[r2SCAN+U+rVV10] Ba4CdScRuMoO12 (Pmmn): formation energy = -2.69 eV/atom
[r2SCAN] rhombohedral C2NbZr (R-3m, no. 166): formation energy = -0.84 eV/atom